Calculated properties

Formula & Symmetry & Case & observed & Method & Remark & Result \\
\hline
MgTiRuS4 & Imma & - & - & HSE06 & - & calculated band gap E$_{g}$ 0.00 eV \\
MgGa$_{2}$SiAs$_{4}$(110) surface & No. 31 & - & - & r²SCAN+rVV10 & - & surface energy per unit area 0.71 J/m^2 \\
PrNdTe$_{2}$ & No. 164 & - & - & r²SCAN+rVV10 & - & bulk modulus K 61 GPa \\
Pd$_{8}$Ge & No. 65 & - & - & r2SCAN & - & shear modulus G 52 GPa; Young's modulus E 142 GPa \\
ceria (CeO$_{2}$) & - & - & density 7.216 g/cm³ (X-ray diffraction) & r2SCAN & - & D$_{calc}$ 7.11 g/cm³; energy relative to competing phases -129 meV per atom; cohesive energy (E$_{coh}$) 6.94 eV/atom \\
AuInGeTe$_{4}$ & No. 82 & - & - & r2SCAN & - & D$_{calc}$ 6.52 g/cm³; energy relative to competing phases 18 meV per atom; cohesive energy (E$_{coh}$) 2.89 eV/atom \\
CdAs(101) surface & No. 61 & - & - & r2SCAN & perhaps lowered by a distortion & surface energy per unit area 0.52 J/m^2 \\
WReB$_{4}$ & No. 51 & - & - & r2SCAN & - & net magnetic moment μ 0.00 μB per atom \\
BaMg$_{2}$Zn$_{4}$ & No. 139 & - & - & r2SCAN & - & atomic volume 21.1 Å^3/atom \\
BePtS$_{2}$ & No. 115 & temperature: 300 & - & Boltzmann equation in the hybrid HSE06 & - & Tr(κ$_{ph}$)/3 at 300 K at the HSE06 level 52.9 W m-1 K-1; lowest principal lattice thermal conductivity (LTC) at 300 K from an HSE06 phonon BTE calculation 19.44 W m-1 K-1; ratio of maximum to minimum directional lattice thermal conductivity at 300 K from the Boltzmann transport equation with HSE06 3.58; mean frequency-normalised phonon linewidth at 300 K from HSE06 Boltzmann transport 0.30 %; ratio of coherences' conductivity κ$_{C}$ to total lattice thermal conductivity at 300 K (Boltzmann equation, HSE06) 0.00 % \\
CuAuO$_{2}$ & No. 14 & temperature: 600, bands: hse06, carriers: holes, doping: 19 & - & phonons at Γ and the response to a field (r²SCAN+U) & - & total (electronic + ionic) dielectric constant passed to AMSET 14.8; effective polar optical phonon energy 22 meV \\
MoBO3 & No. 15 & - & - & Boltzmann equation in r²SCAN+U & without scattering by spins & ratio of maximum to minimum directional lattice thermal conductivity at 300 K from the Boltzmann transport equation with r2SCAN+U 1.27; lattice thermal conductivity along the least conductive direction at 300 K (r2SCAN+U) 31.5 W m-1 K-1; average lattice thermal conductivity at 300 K from the Boltzmann transport equation with r2SCAN+U 34.48 W m-1 K-1 \\
Ge4SiTe5 & R3m & temperature: 600, bands: hse06, carriers: electrons, doping: 19 & - & AMSET without the carriers' screening of phonons (r²SCAN's bands fitted to HSE06's, with spin-orbit coupling) & - & ratio of POP to total scattering rate for electrons in the pristine crystal at T = 600 K 73 %; polar optical phonon scattering rate of electrons in the pure crystal at 600 K 24.5 per ps; electrical conductivity σ calculated with AMSET for 10¹⁹ cm⁻³ electron doping at 600 K 406 S/cm; Seebeck coefficient calculated with AMSET at 600 K and an electron concentration of 10¹⁹ cm⁻³ -304 uV/K \\
CuTe & No. 225 & - & - & r²SCAN+rVV10 & - & shear modulus G 28 GPa; Young's modulus E 75 GPa \\
RbK2Bi3S6 & No. 164 & - & - & r²SCAN+rVV10 & - & D$_{calc}$ 4.98 g/cm³; energy relative to competing phases 0 meV per atom; cohesive energy (E$_{coh}$) 3.34 eV/atom \\
TaNb$_{4}$Cd$_{5}$ & No. 38 & - & - & r2SCAN & - & atomic volume 19.5 Å^3/atom \\
Ca$_{2}$Cu$_{3}$Zn$_{8}$Al$_{6}$(1$\bar{1}$0) surface & No. 2 & - & - & r2SCAN & - & surface energy per unit area 1.14 J/m^2 \\
Cs$_{3}$AlO$_{3}$(010) surface & No. 14 & - & - & r2SCAN & - & surface energy per unit area 0.15 J/m^2 \\
TlAg$_{3}$In$_{2}$S$_{6}$(001) surface & No. 21 & - & - & r²SCAN+rVV10 & - & ionization energy 5.08 eV \\
AgCuHgZnBr6 & P2221 & - & - & r²SCAN+rVV10 & - & max. AOFM for longitudinal acoustic waves 132.43 10⁻¹⁵ s³/kg; maximum Brillouin figure of merit n⁷p²/(ρv) 1561.2 10⁻⁹ m² s/kg; orientation-averaged dn/dp 43.00 10⁻³ per GPa; maximum stress-optic coefficient 117.3 per TPa \\
ScNb$_{5}$Cu$_{3}$ & No. 129 & - & - & r2SCAN & - & D$_{calc}$ 7.92 g/cm³; energy relative to competing phases 34 meV per atom; cohesive energy (E$_{coh}$) 5.37 eV/atom; density of states at the Fermi level 0.84 per eV per atom \\
kesterite Ag2ZnGeS4 & - & - & - & HSE06 & - & highest zone-centre vibrational wavenumber from HSE06, excluding the LO shift 381 cm⁻¹; HSE06-calculated scattering efficiency S of the strongest Raman band in the 150–450 cm⁻¹ region 1370.6 10⁻⁹ per cm and steradian; HSE06 differential Raman cross section per unit volume summed over all non-LO lines between 150 and 450 cm⁻¹ 3018.7 10⁻⁹ per cm and steradian; area of the most intense Raman band in the 150–450 cm⁻¹ range as a percentage of the full-spectrum area (HSE06) 40 %; HSE06 frequency of the most intense Raman mode in the 150–450 cm⁻¹ range 367 cm⁻¹ \\
Sn$_{2}$TeSe & No. 14 & - & - & r²SCAN+rVV10 & - & bulk modulus K 27 GPa \\
2H delafossite CuCrO$_{2}$ & - & - & CuCrO2 (delafossite, R-3m): bulk modulus 156 GPa (powder, 298 K, 3rd-order Birch-Murnaghan fit, high-pressure XRD) & r²SCAN+U & - & bulk modulus K 170 GPa \\